DFT results

Q: What does r²SCAN+rVV10 give for one Xe atom in hydrogenated amorphous silicon-carbon alloy (a-SiC:H) with 42 at.% H (model composition Si40C44H60) (at one cell's bottleneck, in a ring of 9 Si and 9 C atoms, centred 1.31 Å from the nearest atom of the undisturbed glass, closest contact Xe to H 2.27 Å) (remark: not checked against measurements; the glass is a bond-switching model)?
A: The overall permeation barrier along the optimal minimum-energy path (MEP) through the glass, referenced to the isolated gas species is 3.67 eV, the migration barrier from the lowest-energy site to the highest saddle point on the most favorable path through the glass is 4.07 eV and the permeation-barrier zero-point correction ΔE_ZPE is 0.02 eV.

Q: What does PBE0-D3(BJ)/SMD//B3LYP-D4 give for the aqueous cleavage of the Si-N bond of Si(CH2SiH3)(OH)2-NHSiH3 (a cluster model of SiCN) by H2F3⁻ (3 further explicit waters, etchant at 1 mol/L, associative path) (remark: this method missed its lab check; the change with temperature is unreliable; ωB97M-V's Si-N barriers are far below those from measured etch rates)?
A: The common logarithm of the transition-state theory (TST) rate per bond per second in 1 molar etchant at 80 °C is 2.3.

Q: What does r2SCAN give for an O atom (bonded to 3 In and 1 Zn; 3.47 Å from the defect) at an O vacancy (charge +2; the missing O was bonded to 3 In and 1 Zn; nearest metals In at 2.2 Å, In at 2.4 Å, In at 2.4 Å, Zn at 2.9 Å and Ga at 3.5 Å) in amorphous In-Ga-Zn oxide (In:Ga:Zn = 2:1:1) (remark: such values missed their lab check; a learned potential made the glass; includes a lasting rearrangement of the glass; the sign means little, as η is near 1)?
A: The ¹⁷O C_Q is -2.19 MHz and the quadrupolar asymmetry is 0.95.

Q: What does LAK on r²SCAN geometries give for a Zn atom (bonded to 4 O; 2.11 Å from the defect) at an O vacancy (charge +2; the missing O was bonded to 1 In, 1 Ga and 2 Zn; nearest metals Zn at 2.1 Å, Zn at 2.3 Å, Ga at 2.3 Å, In at 2.6 Å and Ga at 2.9 Å) in amorphous oxide with a metal composition of In:Ga:Zn = 1:1:4 (remark: such values missed their lab check; a learned potential made the glass)?
A: The ⁶⁷Zn C_Q is 36.8 MHz.

Q: What does r2SCAN give for Ce_Mg-doped MgZnO2 (Pmc21) at 6.25% site fraction, 1.3×10²¹ Ce/cm³ (periodically doped ordered alloy, neutral impurities, r2SCAN cell parameters from before doping, excluding SOC) (remark: not checked against measurements; dopant states pin the Fermi level, so the carrier count is an estimate)?
A: The mean energy of the lowest majority-spin Ce f level in the conduction band (above the valence band edge) is 3.35 eV, the bottom of the lowest majority-spin Ce f level in the conduction band (above the valence band edge) is 3.33 eV, the top of the lowest majority-spin Ce f level in the conduction band (above the valence band edge) is 3.36 eV, the filling of the lowest majority-spin Ce f level in the conduction band is 100 % and the share on Ce of the lowest majority-spin Ce f level in the conduction band is 92 %.

Q: What does r2SCAN give for a Zn atom (bonded to 4 O; 3.03 Å from the defect) at interstitial H (charge -1; as H on metal; nearest metals Zn at 1.7 Å, Ga at 1.8 Å, Zn at 2.2 Å, Zn at 3.0 Å and Zn at 3.1 Å) in amorphous Ga-Zn oxide (Ga:Zn = 1:5) (remark: not checked against measurements; a learned potential made the glass; usually not the lowest form at this charge; without the cell's charged background, about 0.2 eV higher per unit of positive charge; with the core hole its sign may differ)?
A: The initial-state Zn 1s core-level binding energy shift relative to the Zn average in the defect-free film is -0.38 eV and the change in the atom's initial-state Zn 1s binding energy on introducing the defect is -0.14 eV.

Q: What does PBEsol give for antipolar orthorhombic (Pbca) Hf0.5Zr0.5O2 with Eu on 6.25% of the cation sites and compensating vacancies on 1.56% of the O sites (stress-free, one quasi-random Hf15Zr15Eu2O63 cell) (remark: not checked against measurements)?
A: The smallest of the three pseudocubic lattice parameters is 5.028 Å, the intermediate edge length of the pseudocubic cell is 5.092 Å and the length of the longest pseudocubic cell edge is 5.251 Å.

Q: What does LAK on r²SCAN geometries give for an O atom (bonded to 2 In and 1 Ga at 1.83 to 2.24 Å) in indium gallium oxide (amorphous, 1 In per 1 Ga) (pristine structure from quench run 5) (remark: such values missed their lab check; a learned potential made the glass)?
A: The ¹⁷O C_Q is 4.91 MHz.